| Formula | Symmetry | Theory | Volume per atom [Å^3/atom] |
|---|---|---|---|
| RuAuSn4 | P4/mmm | PBEsol | 22.5 |